First-principles data

* C11H24Cl6Tl2Te2 (P-1): LDA conduction-band effective mass 1.71 m_0
* Sn₅Ge₃O₈ (I4mm, #107), on the lattice of Pb5Ge3O8: LDA conduction-band effective mass 0.36 m_0
* KPb₂F₅ (I4/mmm, #139): r2SCAN+rVV10 conduction-band effective mass 0.51 m_0
* RbTiPO₅ (Pna2₁, #33), at 5 GPa: PBEsol (remark: doubtful) conduction-band effective mass 2.09 m_0
* AgC2N3 (Pnma), -1.2% biaxial strain in the (100) plane: r2SCAN (remark: doubtful) conduction-band effective mass 0.70 m_0
* Mg₄SnSiO₈ (P3m1, #156): PBEsol conduction-band effective mass 0.41 m_0
* SrCaSnPbTe₄ (P2/m, #10), +1% uniaxial strain along [010]: GLLB-SC conduction-band effective mass 0.24 m_0
* C₃₀H₁₈ (C2/c, #15), at 2 GPa: non-SCC DFTB+LJ (tight binding) conduction-band effective mass 4.04 m_0